formula, space group, case, functional, remark, result
C, Fd-3m, "tin–vacancy complex (Sn_C–V_C), charge +1, spin 1/2, about C2h symmetry, nucleus: C with 4 C at 1.52 to 1.55 Å, 2.41 Å from the atom with the most spin, mean of 4 alike", HSE06 hybrid DFT, -, isotropic HFCC for ¹³C 9.17 MHz; dipolar ¹³C hyperfine coupling constant T (A∥ = a_iso + 2T) 2.46 MHz; spin density integrated over the atom's Voronoi cell 0.016 electrons; l = 0 projected spin population in the atom's PAW sphere 0.002 electrons; integrated p spin density inside the atomic PAW sphere 0.011 electrons
4H-SiC, -, "arsenic–magnesium complex (As_Si–Mg_Si), 4H polytype, charge 0, spin 1/2, on the quasi-cubic site of Si and the quasi-cubic site of Si, about C1 symmetry, nucleus: C with 4 Si at 1.88 to 1.90 Å, 2.87 Å from the atom with the most spin, the higher in isotropic coupling's size of 2 such", r2SCAN on HSE06 geometries, in a test radical the isotropic part was over 25% off the all-electron value, isotropic HFCC for ¹³C 19.2 MHz; dipolar ¹³C hyperfine coupling constant T (A∥ = a_iso + 2T) 6.72 MHz